{"formula": "C", "sg": "Fd-3m", "case": "interstitial C next to interstitial H, net spin 0 μB at charge +1 and 1 μB at charge 0", "xc": "r2SCAN + one-dimensional multiphonon theory with HSE06 coupling", "remark": "other routes probably dominate; such values missed their lab check badly, and real capture can be far faster", "direct multiphonon hole capture cross-section at 300 K, charge state 0 [cm²]": 2.6e-18}
{"formula": "monoclinic indium gallium zinc oxide (InGaZnO4)", "sg": "#10", "case": "V_{In}–H_{i} pair, with its cations ordered, on the In site with 6 O neighbours at a mean 2.19 Å, net spin 1 μB at charge -1 and 0 μB at charge -2", "xc": "HSE06 + one-dimensional multiphonon theory", "remark": "from an extrapolated curve; near or past the s-wave limit, so it only shows fast capture; such values missed their lab check badly, and real capture can be far faster", "direct multiphonon hole capture cross-section at 300 K, charge state -2 [cm²]": 2.4e-13, "direct multiphonon hole capture cross-section at 150 K, charge state -2 [cm²]": 4.5e-13, "direct multiphonon hole capture cross-section at 450 K, charge state -2 [cm²]": 1.6e-13, "nonradiative hole capture coefficient at 300 K, direct multiphonon emission, for a centre initially in charge state -2 [cm³/s]": 2e-06, "thermal activation energy of σ_p near 300 K, hole capture by the defect in charge state -2 [eV]": -0.02}
{"formula": "α-quartz silicon(IV) oxide", "sg": "#154", "case": "C_{Si}–F_{O} pair, net spin 0 μB at charge +1 and 1 μB at charge 0, in a metastable form at charge +1", "xc": "HISS + one-dimensional multiphonon theory with HSE06 coupling", "remark": "it has rearranged away from the named sites; such values missed their lab check badly, and real capture can be far faster", "direct multiphonon hole capture cross-section at 300 K, charge state 0 [cm²]": 3.9e-24}
{"formula": "4H-carborundum", "case": "N_{C}–V_{C} pair, on the hexagonal site of C and the quasi-cubic site of C, net spin 0 μB at charge +1 and 1 μB at charge 0, in a metastable form at charge 0", "xc": "r2SCAN + one-dimensional multiphonon theory with HSE06 coupling", "remark": "the carrier changes its orbital on the way; from an extrapolated curve; other routes probably dominate; such values missed their lab check badly, and real capture can be far faster", "direct multiphonon electron capture cross-section at 300 K, charge state +1 [cm²]": 2.3e-15}
{"formula": "bixbyite In2O3", "sg": "Ia-3", "case": "N on O's site next to a vacancy of O, net spin 1 μB at charge +2 and 0 μB at charge +1, in a metastable form at charge +1", "xc": "r2SCAN + one-dimensional multiphonon theory with HSE06 coupling", "remark": "one charge is never the lowest (negative U); depends on where the coupling is taken; such values missed their lab check badly, and real capture can be far faster", "direct multiphonon electron capture cross-section at 300 K, charge state +2 [cm²]": 4e-14}
{"formula": "aluminium nitride (AlN)", "case": "Au_{Al} defect, net spin 1 μB at charge -1 and 0 μB at charge -2", "xc": "HSE06 + one-dimensional multiphonon theory", "remark": "the carrier changes its orbital on the way; from an extrapolated curve; other routes probably dominate; such values missed their lab check badly, and real capture can be far faster", "direct multiphonon hole capture cross-section at 300 K, charge state -2 [cm²]": 3.4e-22, "direct multiphonon hole capture cross-section at 150 K, charge state -2 [cm²]": 4.6e-23, "direct multiphonon hole capture cross-section at 450 K, charge state -2 [cm²]": 3.3e-21, "nonradiative hole capture coefficient at 300 K, direct multiphonon emission, for a centre initially in charge state -2 [cm³/s]": 3.2e-15, "thermal activation energy of σ_p near 300 K, hole capture by the defect in charge state -2 [eV]": 0.12}
{"formula": "anatase (titanium(IV) oxide)", "case": "Cu_{Ti} defect, net spin 3 μB at charge 0 and 2 μB at charge -1", "xc": "HSE06 + one-dimensional multiphonon theory", "remark": "the same atoms are lower as another defect; the host also self-traps holes; from an extrapolated curve; near or past the s-wave limit, so it only shows fast capture; such values missed their lab check badly, and real capture can be far faster", "direct multiphonon hole capture cross-section at 300 K, charge state -1 [cm²]": 2e-14, "direct multiphonon hole capture cross-section at 150 K, charge state -1 [cm²]": 4e-14, "direct multiphonon hole capture cross-section at 450 K, charge state -1 [cm²]": 1.3e-14, "nonradiative hole capture coefficient at 300 K, direct multiphonon emission, for a centre initially in charge state -1 [cm³/s]": 1.9e-07, "thermal activation energy of σ_p near 300 K, hole capture by the defect in charge state -1 [eV]": -0.03}
{"formula": "monoclinic HfO2", "sg": "P21/c", "case": "Ti on Hf's site next to interstitial N, net spin 1 μB at charge +2 and 0 μB at charge +1", "xc": "HSE06 + one-dimensional multiphonon theory", "remark": "a lower electronic state was found; the host also self-traps holes; from an extrapolated curve; such values missed their lab check badly, and real capture can be far faster", "direct multiphonon hole capture cross-section at 300 K, charge state +1 [cm²]": 2.5e-17, "direct multiphonon hole capture cross-section at 150 K, charge state +1 [cm²]": 3.6e-18, "direct multiphonon hole capture cross-section at 450 K, charge state +1 [cm²]": 5.5e-17, "nonradiative hole capture coefficient at 300 K, direct multiphonon emission, for a centre initially in charge state +1 [cm³/s]": 1.6e-10, "thermal activation energy of σ_p near 300 K, hole capture by the defect in charge state +1 [eV]": 0.06}
{"formula": "zinc monoxide (ZnO)", "case": "Sb_{Zn} defect, net spin 0 μB at charge +3 and 1 μB at charge +2, in a metastable form at charge +3", "xc": "HISS + one-dimensional multiphonon theory with HSE06 coupling", "remark": "one charge is never the lowest (negative U); from an extrapolated curve; near or past the s-wave limit, so it only shows fast capture; such values missed their lab check badly, and real capture can be far faster", "direct multiphonon electron capture cross-section at 300 K, charge state +3 [cm²]": 8.7e-13}
{"formula": "gallium mononitride (GaN)", "case": "Mg_{Ga}–V_{N} pair, net spin 1 μB at charge +1 and 0 μB at charge 0", "xc": "HISS + one-dimensional multiphonon theory with HSE06 coupling", "remark": "one charge is never the lowest (negative U); other routes probably dominate; such values missed their lab check badly, and real capture can be far faster", "direct multiphonon electron capture cross-section at 300 K, charge state +1 [cm²]": 2.3e-21}
{"formula": "α-Al2O3", "sg": "R-3c", "case": "interstitial N, net spin 0 μB at charge +3 and 1 μB at charge +2", "xc": "HISS + one-dimensional multiphonon theory with HSE06 coupling", "remark": "the same atoms are lower as another defect; the carrier changes its orbital on the way; the repulsion is overstated; depends on where the coupling is taken; such values missed their lab check badly, and real capture can be far faster", "direct multiphonon hole capture cross-section at 300 K, charge state +2 [cm²]": 1.1e-22}
{"formula": "beta-gallium sesquioxide", "case": "Ti_{Ga}–H_{i} pair, on the Ga site with 6 O neighbours at a mean 2.00 Å, net spin 0 μB at charge +2 and 1 μB at charge +1, in a metastable form at charge +1", "xc": "r2SCAN + one-dimensional multiphonon theory with HSE06 coupling", "remark": "the pair isn't bound at some charges; from an extrapolated curve; other routes probably dominate; such values missed their lab check badly, and real capture can be far faster", "direct multiphonon electron capture cross-section at 300 K, charge state +2 [cm²]": 4.5e-17}
{"formula": "monoclinic ZrO2", "sg": "P21/c", "case": "Pt on Zr's site, net spin 1 μB at charge +1 and 0 μB at charge 0", "xc": "HSE06 + one-dimensional multiphonon theory", "remark": "the host also self-traps holes; near or past the s-wave limit, so it only shows fast capture; such values missed their lab check badly, and real capture can be far faster", "direct multiphonon hole capture cross-section at 300 K, charge state 0 [cm²]": 2.4e-14, "direct multiphonon hole capture cross-section at 150 K, charge state 0 [cm²]": 3.6e-14, "direct multiphonon hole capture cross-section at 450 K, charge state 0 [cm²]": 1.8e-14, "nonradiative hole capture coefficient at 300 K, direct multiphonon emission, for a centre initially in charge state 0 [cm³/s]": 1.5e-07, "thermal activation energy of σ_p near 300 K, hole capture by the defect in charge state 0 [eV]": -0.02}
{"formula": "gallium monoarsenide (GaAs)", "case": "V_{As}–H_{i} pair, net spin 0 μB at charge 0 and 1 μB at charge -1, in a metastable form at charge 0 and -1", "xc": "r2SCAN + one-dimensional multiphonon theory with HSE06 coupling", "remark": "one charge is never the lowest (negative U); the carrier changes its orbital on the way; from an extrapolated curve; other routes probably dominate; such values missed their lab check badly, and real capture can be far faster", "direct multiphonon hole capture cross-section at 300 K, charge state -1 [cm²]": 2.8e-23}
{"formula": "elemental silicon (Si)", "case": "Zn_{Si}–Co_{i} pair, net spin 0 μB at charge +1 and 1 μB at charge 0", "xc": "DD-r2SCAN + one-dimensional multiphonon theory with HSE06 coupling", "remark": "may be a broken-symmetry spin state; the spin is unsure; the carrier changes its orbital on the way; from an extrapolated curve; such values missed their lab check badly, and real capture can be far faster", "direct multiphonon hole capture cross-section at 300 K, charge state 0 [cm²]": 2.4e-14}
{"formula": "A-type lanthanum sesquioxide", "case": "Cr_{La} defect, net spin 5 μB at charge -2 and 4 μB at charge -3", "xc": "HISS + one-dimensional multiphonon theory with HSE06 coupling", "remark": "one charge is never the lowest (negative U); the spin is unsure; it has rearranged away from the named sites; such values missed their lab check badly, and real capture can be far faster", "direct multiphonon electron capture cross-section at 300 K, charge state -2 [cm²]": 2.7e-18}